Calculated properties

crystal; symmetry; system; theory; remark; result; measured
Y₄AuZn; P4/mmm; +2.4% (001) biaxial strain; BEEF-vdW; -; volume 27.2 Å³ per atom; -
Te2Se; P-3m1; -; r2SCAN; -; mean Fermi velocity 6.157 10⁵ m/s; -
Ba2UCdO6; Fm-3m; -; r2SCAN; -; "shear modulus (Hill average) 49.30 GPa; Young's modulus (Hill average) 129.4 GPa; Poisson's ratio (Hill average) 0.312; longitudinal speed of sound in a polycrystal 4.939 km/s; transverse speed of sound in a polycrystal 2.582 km/s"; -
RuCoCu₂Al₆; P3m1; -; PBEsol; -; density of states within about 0.2 eV of the Fermi level 0.349 states/eV per atom; -
Ta3Fe5; Cmmm; -; PBEsol; -; volume 12.9 Å³ per atom; -
bilayer nickelate La₃Ni₂O₆; -; -1.2% (001) biaxial strain; r2SCAN; -; "density of states within about 0.4 eV of the Fermi level 0.180 states/eV per atom; energy relative to the unstrained cell 4.787 meV/atom; mean in-plane stress, positive in tension -4.495 GPa"; -
ordered Zr₀.₇₅Ti₀.₂₅O₂; P4̄3m; -2.4% (001) biaxial strain; rigid-ion Morse (force field); -; "energy relative to the unstrained cell 24.76 meV/atom; mean in-plane stress, positive in tension -15.63 GPa"; -
Hf₂Sn₃S₆Se₄; P3m1; at 1 gigapascals; r²SCANh; -; theoretical band gap 1.48 eV; -
Cs₂Ag₃I₂Br₃; C2/m; -; MVS; doubtful; hole mass (harmonic mean over directions) 4.668 m_e; -
ordered AuAl₀.₅In₀.₅S₂; P222₁; -; PET-MAD-S 1.6 (machine-learned potential); -; lowest optical phonon at the zone centre (negative if imaginary) -41.37 cm⁻¹; -
C₂₈H₃₂CdO₉; C2; -; rVV10; doubtful: the cell isn't fully relaxed; energy of formation -0.40 eV per atom; -
C₁₈H₁₂F₄; P1̄; +2% [010] uniaxial strain; r²SCAN+D3(BJ); -; "energy relative to the unstrained cell 0.087 meV/atom; uniaxial stress, positive in tension 0.056 GPa"; -
TaWMo2S8; Cm; -3.6% biaxial strain in the (100) plane; rev-vdW-DF2; -; volume 17.1 Å³ per atom; -
stannite-type Ag₂ZnGeS₄; -; -; PET-OMAD-S (machine-learned potential); -; energy of formation -0.37 eV per atom; Ag2ZnGeS4 (phase not stated): formation enthalpy = -448.9 kJ/mol (298.15 K, from equilibrium with GeS, Ge and ZnS, extrapolated from about 500 K, EMF of galvanic cells)
HfGeO₄; I4̄m2; -; r²SCAN+rVV10; doubtful: it includes the strain energy of another functional's geometry; energy of formation -2.82 eV per atom; -
TaW₂S₂Se₄; P3m1; at 1 gigapascals; rVV10; -; volume 20.9 Å³ per atom; -
Eu2H3I; P-3m1; -; SevenNet-l3i5 (machine-learned potential); without LO-TO splitting; top optical phonon 977 cm⁻¹; -
Zr2MnIr2CuAl2; P-4m2; P-4m2 order with 67% unlike pairs; PBEsol; -; volume 15.0 Å³ per atom; -
Zr₂Ag; I4/mmm; -; LDA; -; "density of states within about 0.2 eV of the Fermi level 0.684 states/eV per atom; mean Fermi velocity 3.919 10⁵ m/s"; -
PuPd2Si2; I4/mmm; -; PBEsol; -; "density 10.28 g/cm³; mean distance to the nearest neighbour 2.526 Å; lattice constant a 4.022 Å; lattice constant c 10.25 Å; mean distance from the Pd site to its 4 nearest neighbours 2.449 Å"; -
Sn4Se5S; C2/m; -; r²SCAN-L; doubtful: it includes the strain energy of another functional's geometry; energy of formation -0.36 eV per atom; -
K₄InBrCl₄; Cm; +1.2% (001) biaxial strain; r2SCAN; -; "lattice constant a 14.41 Å; lattice constant b 6.451 Å; lattice constant c 10.13 Å; density 2.493 g/cm³; mean distance to the nearest neighbour 3.146 Å; shortest distance from In to its first shell of neighbours 3.187 Å"; -
MgPb₃S₃Se; R3m; +3% (0001) biaxial strain; revPBE0; -; theoretical band gap 1.71 eV; -
TaIrGe; P-42m; -; r2SCAN; -; volume 18.3 Å³ per atom; -
K₂NiCl₄; I4/mmm; -; HSE06; doubtful: it includes the strain energy of another functional's geometry; energy of formation -1.71 eV per atom; -
Mg3ZnSTeSe2; Amm2; -; HSE06; -; volume 26.2 Å³ per atom; -
Pr₂Ru₂Al₂C; C2/m; -; PBEsol; -; "density 7.090 g/cm³; mean distance to the nearest neighbour 2.275 Å; lattice constant a 10.88 Å; lattice constant b 4.213 Å; lattice constant c 7.247 Å; β of the conventional cell 129.2 °"; -
Ba₂Bi₂O₅; P2₁/c; -; SCAN; -; "onset of strong absorption (10 per μm) 3.195 eV; reflectance at 589 nm 17.84 %; refractive index at 589 nm 2.463; extinction coefficient at 589 nm 0.000; refractive index at 193 nm 1.881; extinction coefficient at 193 nm 1.360"; -
Hf₂IrGe₂; P4/mbm; fixed Ta₂IrGe₂ cell; vdW-DF2; -; theoretical band gap 0.00 eV; -
AgCu₃Zn₄; P4/mmm; -; r²SCAN+D3(BJ); -; density of states within about 0.2 eV of the Fermi level 0.229 states/eV per atom; -
CoNiAgSb₄; C2/m; -; PET-OMat-S (machine-learned potential); -; volume 21.0 Å³ per atom; -
PrFe₂C₂; I4/mmm; -; PBEsol+SOC; -; net moment 0.31 μB per atom; -